First-principles data

Co7Ni [Fm-3m] by r²SCAN+rVV10 → N(E) within ~0.4 eV of EF 0.864 states/eV per atom, DOS spin polarization near EF -70.60 %, maximum site-projected spin moment 1.944 Bohr magnetons
Al7 Ca1 Cu2 Y2 [C2/m], neutral carbon interstitial (C_i), 36-site supercell by r2SCAN → N(E) within ~0.4 eV of EF 0.328 states/eV per atom
Cu2Al3 [P-3m1] by vdW-DF2 → N(E) within ~0.4 eV of EF 0.273 states/eV per atom
In1 Ni6 Sb1 [P4/mmm], neutral missing nickel atom (v_Ni) (next to 8 Ni and 4 Sb), 32-site supercell by r2SCAN (remark: doubtful: the average over energy may be far from the value at the Fermi level itself, and can even change the other way) → N(E) within ~0.4 eV of EF 0.830 states/eV per atom
Fe1 Sc1 Zr2 [P4mm], hafnium at the zirconium position (Hf_Zr) (13-fold site), sublattice concentration 1/16 by r2SCAN → N(E) within ~0.4 eV of EF 0.827 states/eV per atom
Ta12MoW5 [P-1], close pair by r²SCAN+SOC → N(E) within ~0.4 eV of EF 0.937 states/eV per atom
Fe4ZnGaC2 [P-6m2], neutral Fe-on-Zn antisite, 32-atom cell by OFR2 → N(E) within ~0.4 eV of EF 0.615 states/eV per atom, DOS spin polarization near EF -56.23 %, total spin magnetic moment of the cell 24.94 Bohr magnetons, maximum site-projected spin moment 2.949 Bohr magnetons
YMn8Fe4 [Immm] by PBEsol (remark: doubtful) → N(E) within ~0.4 eV of EF 1.323 states/eV per atom, DOS spin polarization near EF 3.60 %, maximum site-projected spin moment 1.243 Bohr magnetons
Mo3 S2 Se6 Ti1 [Cm] by rVV10 → N(E) within ~0.4 eV of EF 0.367 states/eV per atom
Au1 Ca2 Cu3 Ge4 [P-4m2] by HSE06 → N(E) within ~0.4 eV of EF 0.314 states/eV per atom
PdFePt5 [Cm] by r2SCAN → N(E) within ~0.4 eV of EF 0.944 states/eV per atom, DOS spin polarization near EF -18.23 %, maximum site-projected spin moment 3.385 Bohr magnetons
trivanadium tetrasulfide (V3S4) [P6_3/m], tungsten at the vanadium position (W_V), sublattice concentration 1/12 by rMS-RPBEl → N(E) within ~0.4 eV of EF 0.448 states/eV per atom
C1 Mo1 N1 Ta1 [P-3m1], boron at the carbon position (B_C), sublattice concentration 1/8 by PBEsol → N(E) within ~0.4 eV of EF 0.302 states/eV per atom
Mn2 Ni5 Pt3 [P4/mmm], palladium at the nickel position (Pd_Ni) (site 2 of 3), dopant: Pd, 20% by LDA → N(E) within ~0.4 eV of EF 1.396 states/eV per atom, DOS spin polarization near EF -4.23 %, total spin magnetic moment of the cell 8.983 Bohr magnetons, maximum site-projected spin moment 3.215 Bohr magnetons
ordered Zr0.5Ti0.5Pd7 [P4/mmm], neutral missing palladium atom (v_Pd) (site 4 of 5), 32-site supercell by HSEsol → N(E) within ~0.4 eV of EF 0.534 states/eV per atom
Ge1 Hf2 [I4/mcm], magnesium at the hafnium position (Mg_Hf), sublattice concentration 1/16 by vdW-DF3-opt2 → N(E) within ~0.4 eV of EF 0.564 states/eV per atom